Computed values

Within r2SCAN meta-GGA, CoZr2 [#140] is found to have a vibrational free energy F_vib at T = 50 K of 26 meV/atom, a vibrational free energy F_vib at T = 100 K of 22 meV/atom, a vibrational free energy F_vib at T = 200 K of 2 meV/atom, a vibrational free energy F_vib at T = 298 K of -30 meV/atom, a vibrational free energy F_vib at T = 600 K of -171 meV/atom and a vibrational free energy F_vib at T = 1000 K of -418 meV/atom.
CrF4Sr [#140] was studied in r²SCAN+U, where its vibrational free energy F_vib at T = 50 K equals 45 meV/atom, its vibrational free energy F_vib at T = 100 K equals 43 meV/atom, its vibrational free energy F_vib at T = 200 K equals 29 meV/atom, its vibrational free energy F_vib at T = 298 K equals 5 meV/atom, its vibrational free energy F_vib at T = 600 K equals -106 meV/atom and its vibrational free energy F_vib at T = 1000 K equals -312 meV/atom.
1T-HfSe2 [P-3m1] was studied in r²SCAN+rVV10, where its vibrational free energy F_vib at T = 50 K equals 25 meV/atom, its vibrational free energy F_vib at T = 100 K equals 20 meV/atom, its vibrational free energy F_vib at T = 200 K equals -3 meV/atom, its vibrational free energy F_vib at T = 298 K equals -37 meV/atom, its vibrational free energy F_vib at T = 600 K equals -185 meV/atom and its vibrational free energy F_vib at T = 1000 K equals -441 meV/atom.
CLiNS [#62] was studied in r²SCAN+rVV10, where its vibrational free energy F_vib at T = 50 K equals 84 meV/atom, its vibrational free energy F_vib at T = 100 K equals 82 meV/atom, its vibrational free energy F_vib at T = 200 K equals 71 meV/atom, its vibrational free energy F_vib at T = 298 K equals 52 meV/atom, its vibrational free energy F_vib at T = 600 K equals -41 meV/atom and its vibrational free energy F_vib at T = 1000 K equals -218 meV/atom.
half-Heusler BiHfRh was studied in r2SCAN meta-GGA, where its vibrational free energy F_vib at T = 50 K equals 24 meV/atom, its vibrational free energy F_vib at T = 100 K equals 19 meV/atom, its vibrational free energy F_vib at T = 200 K equals -4 meV/atom, its vibrational free energy F_vib at T = 298 K equals -38 meV/atom, its vibrational free energy F_vib at T = 600 K equals -188 meV/atom and its vibrational free energy F_vib at T = 1000 K equals -446 meV/atom.
Within r2SCAN meta-GGA, O3Sr2Zn [#15] is found to have a vibrational free energy F_vib at T = 50 K of 47 meV/atom, a vibrational free energy F_vib at T = 100 K of 45 meV/atom, a vibrational free energy F_vib at T = 200 K of 31 meV/atom, a vibrational free energy F_vib at T = 298 K of 8 meV/atom, a vibrational free energy F_vib at T = 600 K of -102 meV/atom and a vibrational free energy F_vib at T = 1000 K of -305 meV/atom.
Within r2SCAN meta-GGA, Cu6GeNbS8 [#186] is found to have a vibrational free energy F_vib at T = 50 K of 38 meV/atom, a vibrational free energy F_vib at T = 100 K of 35 meV/atom, a vibrational free energy F_vib at T = 200 K of 19 meV/atom, a vibrational free energy F_vib at T = 298 K of -8 meV/atom, a vibrational free energy F_vib at T = 600 K of -130 meV/atom and a vibrational free energy F_vib at T = 1000 K of -352 meV/atom.
Cu2SnS3 [Cc] was studied in r2SCAN meta-GGA, where its vibrational free energy F_vib at T = 50 K equals 34 meV/atom, its vibrational free energy F_vib at T = 100 K equals 30 meV/atom, its vibrational free energy F_vib at T = 200 K equals 11 meV/atom, its vibrational free energy F_vib at T = 298 K equals -19 meV/atom, its vibrational free energy F_vib at T = 600 K equals -151 meV/atom and its vibrational free energy F_vib at T = 1000 K equals -385 meV/atom.
O6PdRb2Tl2 [#12] was studied in r2SCAN meta-GGA, where its vibrational free energy F_vib at T = 50 K equals 50 meV/atom, its vibrational free energy F_vib at T = 100 K equals 47 meV/atom, its vibrational free energy F_vib at T = 200 K equals 32 meV/atom, its vibrational free energy F_vib at T = 298 K equals 9 meV/atom, its vibrational free energy F_vib at T = 600 K equals -102 meV/atom and its vibrational free energy F_vib at T = 1000 K equals -307 meV/atom.
Cs2Cu3F12Ti [#14] was studied in r2SCAN meta-GGA, where its vibrational free energy F_vib at T = 50 K equals 45 meV/atom, its vibrational free energy F_vib at T = 100 K equals 41 meV/atom, its vibrational free energy F_vib at T = 200 K equals 24 meV/atom, its vibrational free energy F_vib at T = 298 K equals -3 meV/atom, its vibrational free energy F_vib at T = 600 K equals -124 meV/atom and its vibrational free energy F_vib at T = 1000 K equals -342 meV/atom.
Within r2SCAN meta-GGA, In5LaRh [#123] is found to have a vibrational free energy F_vib at T = 50 K of 19 meV/atom, a vibrational free energy F_vib at T = 100 K of 13 meV/atom, a vibrational free energy F_vib at T = 200 K of -15 meV/atom, a vibrational free energy F_vib at T = 298 K of -54 meV/atom, a vibrational free energy F_vib at T = 600 K of -219 meV/atom and a vibrational free energy F_vib at T = 1000 K of -498 meV/atom.
Within r²SCAN+rVV10, La2TeI2 [R-3m] is found to have a vibrational free energy F_vib at T = 50 K of 15 meV/atom, a vibrational free energy F_vib at T = 100 K of 7 meV/atom, a vibrational free energy F_vib at T = 200 K of -26 meV/atom, a vibrational free energy F_vib at T = 298 K of -70 meV/atom, a vibrational free energy F_vib at T = 600 K of -252 meV/atom and a vibrational free energy F_vib at T = 1000 K of -552 meV/atom.